Simulation summary

ordered Sc0.5Al0.5N (R-3m) (+1% isotropic strain within the (11-20) plane) was studied in PET-OMat-S (machine-learned potential), where its lowest optical phonon at the zone centre (negative if imaginary) equals 190.6 cm⁻¹. Within PBE+D3(BJ), ordered AlSe0.5S0.5 (P3m1) (+0.8% isotropic strain within the (0001) plane) is found to have a lowest optical phonon at the zone centre (negative if imaginary) of 24.15 cm⁻¹. Within PET-OMat-S (machine-learned potential), hcp Co (P63/mmc) (+1.6% biaxial strain in the (0001) plane, other dimensions held) is found to have a lowest optical phonon at the zone centre (negative if imaginary) of 147.0 cm⁻¹. A nanosheet of ordered WSe1.5S0.5 (-2% equibiaxial in-plane strain) was studied in PET-OMAD-S (machine-learned potential), where its lowest optical phonon at the zone centre (negative if imaginary) equals 97.18 cm⁻¹. rock salt scandium monoarsenide (+2% isotropic strain within the (001) plane) was studied in LDA, where its lowest optical phonon at the zone centre (negative if imaginary) equals 229.0 cm⁻¹. Within PET-MAD-S 1.6 (machine-learned potential), AlB2-type YB2 (P6/mmm) (+2% biaxial strain in the (0001) plane, other dimensions held) is found to have a lowest optical phonon at the zone centre (negative if imaginary) of 319.6 cm⁻¹. Nb2CSi (Pmc2_1) was studied in PET-OMAD-S (machine-learned potential), where its lowest optical phonon at the zone centre (negative if imaginary) equals 41.45 cm⁻¹. CuH (cuprous hydride) (P6_3mc) was studied in CHGNet 0.3.0 (machine-learned potential), where its lowest optical phonon at the zone centre (negative if imaginary) equals 62.89 cm⁻¹.